Fe5Sn (space group P-3m1), -3% biaxial strain in the (0001) plane by GGA-PBEsol → electronic density of states near the Fermi level (within about 0.2 eV) 0.762 states/eV per atom, spin polarization around the Fermi energy -26.86 %, max. atomic spin moment m<sub>s</sub> 2.376 Bohr magnetons, average in-plane normal stress (+ tensile, − compressive) -12.22 GPa
titanium(II) telluride (space group P-6m2, #187) by HSE → electronic density of states near the Fermi level (within about 0.2 eV) 0.185 states/eV per atom, average Fermi velocity 2.563 10⁵ m/s
RhCo<sub>3</sub> (space group P-6m2, #187) by HSE → electronic density of states near the Fermi level (within about 0.2 eV) 0.377 states/eV per atom, spin polarization around the Fermi energy -23.99 %, max. atomic spin moment m<sub>s</sub> 2.147 Bohr magnetons
Au<sub>3</sub>Sn (space group Fm-3m, #225) by DFT-LDA → electronic density of states near the Fermi level (within about 0.2 eV) 0.207 states/eV per atom
ordered Lu<sub>2</sub>In<sub>0.5</sub>Ga<sub>0.5</sub>N (space group P-6m2, #187), in the unit cell of Y<sub>4</sub>InGaN<sub>2</sub> by MS0 → electronic density of states near the Fermi level (within about 0.2 eV) 0.482 states/eV per atom
YTi<sub>2</sub>Ge<sub>4</sub> (space group Immm, #71), in the unit cell of YSc<sub>2</sub>Ge<sub>4</sub> by HSE → electronic density of states near the Fermi level (within about 0.2 eV) 0.510 states/eV per atom
Sr2CoGe (space group R3m), +1% uniaxial strain along [0001] by HSE → electronic density of states near the Fermi level (within about 0.2 eV) 0.788 states/eV per atom
ordered Hf<sub>0.2</sub>Ti<sub>0.8</sub>N (space group Immm, #71), +0.5% strain applied along the [010] axis by LAK → electronic density of states near the Fermi level (within about 0.2 eV) 0.398 states/eV per atom
Nb<sub>4</sub>ZnC<sub>2</sub>As (space group P-6m2, #187) by MS-B86bl → electronic density of states near the Fermi level (within about 0.2 eV) 0.353 states/eV per atom
Hf<sub>4</sub>FeCu<sub>3</sub> (space group Pmmm, #47), under biaxial strain of +2.4% in the (001) plane by r²SCAN → electronic density of states near the Fermi level (within about 0.2 eV) 0.782 states/eV per atom, spin polarization around the Fermi energy 21.28 %, max. atomic spin moment m<sub>s</sub> 1.517 Bohr magnetons
Ti<sub>5</sub>In<sub>2</sub> (space group C2/m, #12), -3% strain applied along the [001] axis by rMS-RPBEl → electronic density of states near the Fermi level (within about 0.2 eV) 0.980 states/eV per atom
Co<sub>3</sub>AuNi<sub>4</sub> (space group Cm, #8) by HSE → electronic density of states near the Fermi level (within about 0.2 eV) 0.258 states/eV per atom, spin polarization around the Fermi energy -22.70 %, max. atomic spin moment m<sub>s</sub> 2.228 Bohr magnetons
CrPd<sub>6</sub>Au<sub>2</sub> (space group C2/m, #12) by r2SCAN-L → electronic density of states near the Fermi level (within about 0.2 eV) 1.122 states/eV per atom, spin polarization around the Fermi energy 39.03 %, max. atomic spin moment m<sub>s</sub> 3.243 Bohr magnetons
Ta<sub>3</sub>Nb<sub>2</sub>Pt (space group Cmmm, #65) by SG4 → electronic density of states near the Fermi level (within about 0.2 eV) 0.772 states/eV per atom
TiCo<sub>2</sub>As<sub>2</sub> (space group P-3m1, #164) by HSE → electronic density of states near the Fermi level (within about 0.2 eV) 0.360 states/eV per atom
Ba<sub>2</sub>FePtO<sub>6</sub> (space group Fm-3m, #225) by GGA-PBEsol → electronic density of states near the Fermi level (within about 0.2 eV) 0.460 states/eV per atom, spin polarization around the Fermi energy -12.65 %, max. atomic spin moment m<sub>s</sub> 3.397 Bohr magnetons
barium nickel trioxide (space group Pm-3m, #221) by AM05+U → electronic density of states near the Fermi level (within about 0.2 eV) 0.518 states/eV per atom, max. atomic spin moment m<sub>s</sub> 1.280 Bohr magnetons
Ga5N3PAs (space group R3m) by rMS-RPBEl (remark: doubtful) → electronic density of states near the Fermi level (within about 0.2 eV) 0.041 states/eV per atom
Pr2Fe2O3Se2 (space group I4/mmm) by PBEsol+SOC → electronic density of states near the Fermi level (within about 0.2 eV) 2.133 states/eV per atom, max. atomic spin moment m<sub>s</sub> 3.034 Bohr magnetons, magnitude of the largest atomic orbital magnetic moment 1.729 Bohr magnetons
HfRh<sub>5</sub> (space group Cmmm, #65) by HSE → electronic density of states near the Fermi level (within about 0.2 eV) 0.703 states/eV per atom
LiBa<sub>2</sub>AuAs<sub>2</sub> (space group P-6m2, #187) by GGA-PBEsol → electronic density of states near the Fermi level (within about 0.2 eV) 0.025 states/eV per atom, G<sub>H</sub> 31.70 GPa, Hill-averaged Young's modulus 78.37 GPa, C11 106.2 GPa, C12 34.01 GPa, C13 26.81 GPa
ordered Hf<sub>2</sub>In<sub>0.5</sub>Ga<sub>0.5</sub> (space group Cmmm, #65) by r²SCAN → electronic density of states near the Fermi level (within about 0.2 eV) 0.361 states/eV per atom
Pd<sub>5</sub>CuCd<sub>4</sub> (space group P4/mmm, #123), +4.5% strain along the [110] axis, no transverse cell relaxation by GGA-PBEsol → electronic density of states near the Fermi level (within about 0.2 eV) 0.285 states/eV per atom, strain energy E<sub>s</sub> 19.25 meV/atom, uniaxial stress σ (positive in tension) 8.264 GPa
PdSn (space group P6/mmm, #191) by GGA-PBEsol (remark: doubtful) → electronic density of states near the Fermi level (within about 0.2 eV) 0.558 states/eV per atom